DFT results

a-SiO<sub>2</sub> with an OH site density of 4.1 sites/nm², reaction O-[C3H9Si]* + Ta(NMe2)5 → O-Ta(NMe2)4* + [C3H9Si]NMe2 (Ta(NMe2)5 = pentakis(dimethylamido)tantalum) at a full inhibitor layer of (dimethylamino)trimethylsilane (bound by SiMe3(NMe2) + H* → SiC3H9* + C2H7N; 2.8 per nm²), supercell area 1.45 nm², p<sub>gas</sub> = 10 Pa / transition-state theory on r2SCAN+rVV10 (remark: not checked against measurements; from a constrained structure, not a true saddle; one patch of a glass that a learned potential made; the final products' energy is unknown; the slab has a lower form; with estimated vibrations) / log10 of net reaction events per site per second at 150 °C, disregarding competing reactions -38.5 / log10 of net reaction events per site per second at 250 °C, disregarding competing reactions -31.7 / log10 of net reaction events per site per second at 350 °C, disregarding competing reactions -27.1
dication [Ga(C<sub>4</sub>H<sub>5</sub>O<sub>6</sub>)(H<sub>2</sub>O)<sub>5</sub>]²⁺ in water, octahedral, singlet, ligand bound by 1 carboxyl O, protonated at alcohol O ×2 and carboxyl O; ligand, in any protonation state: L-tartrate / ωB97M-V/SMD//B3LYP-D4 with no outer waters / orbital energy of the HOMO -10.507 eV / energy of the lowest unoccupied molecular orbital (which may be diffuse) 0.224 eV / solvation energy from a continuum solvent model -1074.0 kJ mol⁻¹ / dipole moment in the center-of-mass frame 32.34 D
wurtzite AlN alloyed with Li and Ti at 4.17% and 8.33% of the cation sites, respectively, unstressed, disorder represented by a single Al<sub>42</sub>Ti<sub>4</sub>Li<sub>2</sub>N<sub>48</sub> quasirandom cell / r²SCAN (remark: the same calculation in r2SCAN+rVV10 missed its lab check) / piezoelectric coupling coefficient k<sub>t</sub>^2 7.6 %
a-Al<sub>2</sub>O<sub>3</sub> with an OH site density of 7.2 sites/nm², reaction O-H* + MoOCl4 → O-MoOCl3* + HCl, A = 1.11 nm² per cell / HSE06-D3(BJ)//r2SCAN+rVV10 (remark: not checked against measurements; one patch of a glass that a learned potential made; other bonds change too; the slab has a lower form) / reaction energy to the adsorbed products, relative to the separated reactants -1.90 eV / ΔE<sub>r</sub> for non-interacting reactants going to non-interacting products -1.36 eV / by-product desorption energy 0.54 eV
the aqueous half-reaction [Mn(NH3)(H2O)5]³⁺ + H2O + e⁻ ⇌ [Mn(NH3)(H2O)6]²⁺ / PBE0-D3(BJ)/SMD//B3LYP-D4 with no outer waters and a literature proton hydration energy (remark: the same calculation in ωB97M-V/SMD missed its lab check; the method's mean absolute error on like measurements is 0.38 V) / standard reduction potential E° versus the standard hydrogen electrode 1.70 V
c-C(CH<sub>2</sub>CH<sub>3</sub>)CH<sub>2</sub>CH<sub>2</sub>CHCHCH/Mo(111) / detailed balance with unit sticking on rev-vdW-DF2 (remark: this method missed its lab check on binding energies) / lg(k<sub>des</sub>/s⁻¹) at T = 200 °C -9.0 / lg(k<sub>des</sub>/s⁻¹) at T = 300 °C -4.1 / lg(k<sub>des</sub>/s⁻¹) at T = 400 °C -0.8
monoclinic (P21/c) ZrO2 with La on 3.12% of the cation sites, Gd on 3.12% of the cation sites and compensating vacancies on 1.56% of the O sites, stress-free, one quasi-random Zr30LaGdO63 cell / r2SCAN+rVV10 / effective CN of La 5.8 / mean interatomic distance from La to its bonded neighbors 2.366 Å / effective CN of Zr 6.6 / mean interatomic distance from Zr to its bonded neighbors 2.141 Å / effective CN of Gd 6.8 / mean interatomic distance from Gd to its bonded neighbors 2.286 Å
junction with 2 monolayers of bcc Mo(110) between two fcc Rh(111) electrodes, written from the bottom layer up, lattice-matched with 6:5:6 surface cells, strains up to 3%, close-packed rows misoriented by 19° at the lower interface and 19° at the upper, upper lead a twin of the lower / r²SCAN (remark: an idealized interface) / bottom Rh net Bader charge per unit interface area -4.1 e/nm² / net charge per unit area of the Mo from Bader analysis 8.3 e/nm² / top Rh net Bader charge per unit interface area -4.1 e/nm²